Computed values

formation of cyclo[C(CH3)CH2CH2CH2CH2]* and H* from cyclo[CH(CH3)CH2CH2CH2CH2]* on the Ir(100) facet by RPBE//rev-vdW-DF2 (remark: the reactant is unbound in this method, so this means little) → activation energy from the adsorbed reactant 0.93 eV
the reaction Al(iPr-amd)(CH3)* → Al(CH3)* + iPr-amd* on Al/Cu-terminated η2-CuAl(001) (axes b < c < a), iPr-amd: N,N'-diisopropylacetamidinate by r²SCAN+rVV10//rev-vdW-DF2 (remark: the same calculation in rev-vdW-DF2 missed its lab check; the barrier may be far too high, as the path may not begin at the reactant's lowest pose) → activation energy from the adsorbed reactant 1.54 eV
BH3* → BH2* + H* on Rh(111) precovered with 1.3 hfac nm⁻², 1.57 nm² cell, hfac: hexafluoroacetylacetonate by optB88-vdW//rev-vdW-DF2 (remark: the same calculation in rev-vdW-DF2 missed its lab check on clean surfaces' barriers) → activation energy from the adsorbed reactant 0.11 eV, ETS − E(separately adsorbed products) 0.17 eV
reaction Ru(C6H6)(chd)* → Ru(cyclo[CH2CHCHCHCHCH])(C6H6)* + H* on Ru(10-15) precovered with 5.9 O per nm², 1.69 nm² cell, chd: 1,3-cyclohexadiene by r²SCAN+rVV10//rev-vdW-DF2 (remark: the same calculation in rev-vdW-DF2 missed its lab check on clean surfaces' barriers; the layer rearranges into a higher form than its reference, and a lower one may exist; an adsorbate's ring lies on the surface, and has nearly left its metal; the barrier may be far too high, as the path may not begin at the reactant's lowest pose; the search may have missed a lower arrangement of the layer; the barrier may be too low, as DFT didn't follow the whole path) → activation energy from the adsorbed reactant 0.62 eV